DFT results

Within a fit to the RPA's screening (on r2SCAN's bands), TlInBr$_2$ (space group Pmmn, No. 59) is found to have a screening parameter μ of 1.14 Å⁻¹.

Within DFT-PBE, Ca4LaPt2 (space group C2/c) is found to have a formation energy per atom of -0.72 eV atom⁻¹.

Na$_2$Mn$_5$Ge$_2$O$_{10}$ (space group C2, No. 5) was studied in r2SCAN+U, where its formation energy per atom equals -1.95 eV atom⁻¹.

Within DFT-r2SCAN, TlFeSe$_2$ (space group C2/m, No. 12) is found to have a mass density of 6.38 g/cc and a cohesive energy of the solid of 3.44 eV atom⁻¹.